compound & space group & method & result \\
\hline
ZnBa$_2$S$_2$F$_2$ & P-4m2 & r2SCAN & bulk over shear modulus 1.91; longitudinal sound speed 4.54 km/s; transverse sound speed 2.52 km/s; mean sound speed 2.80 km/s; Debye temperature 300 K; minimum lattice thermal conductivity 0.69 W/(m K) \\
CsIF$_8$ & P4/nmm & r2SCAN & field gradient Vzz (Cs) 6.64 ×10²¹ V/m²; field gradient's asymmetry (Cs) 0.00; quadrupole coupling size (Cs) 0.551 MHz; highest NQR line (Cs) 0.118 MHz; field gradient Vzz (I) 3.14 ×10²¹ V/m²; field gradient's asymmetry (I) 0.00 \\
Cu3FeS8 & R-3 & r2SCAN & interband ε2 (3 eV) 8.6; interband ε2 (5 eV) 4.9 \\
SnGa$_5$In$_8$ & I-4 & r2SCAN & states at Fermi level with spin-orbit coupling 0.42 per eV per atom \\
Mn$_2$Y$_3$C$_6$ & P6$_3$/m & r2SCAN & mean Bader charge (Y) 1.82 e; mean Bader charge (Mn) 0.65 e; mean Bader charge (C) -1.13 e \\
ZnNi$_4$Fe$_3$ & Pmmm & r2SCAN & plasma frequency 5.60 eV; rms Fermi velocity 5.04 ×10⁵ m/s; resistivity times mean free path 10.3 ×10⁻¹⁶ Ω m²; lowest plasma frequency 5.07 eV; highest plasma frequency 6.29 eV; resistivity times mean free path along best axis 7.25 ×10⁻¹⁶ Ω m² \\
Cr2Ti3V(PO4)6 & P1 & r²SCAN+U & field gradient Vzz (V) -6.29 ×10²¹ V/m²; field gradient's asymmetry (V) 0.99; quadrupole coupling size (V) 7.91 MHz; highest NQR line (V) 1.52 MHz \\
FeTlSe$_2$ & C2/m & r²SCAN+rVV10 shifted to the HSE06 gap & calculated onset above band gap 0.30 eV; onset of direct absorption at 10 per μm 2.23 eV; direct absorption at 589 nm 4.4 per μm; efficiency of an ideal solar cell 0.5 μm thick by direct absorption 19.3 % \\